First-principles data

When rhombohedral O9Pb3W2 (R-3m) is calculated with r2SCANh, the electronic permittivity is 6.19, the lowest optical vibration at Γ is -125 cm⁻¹ and the highest vibration at Γ, with the longitudinal shift is 906 cm⁻¹.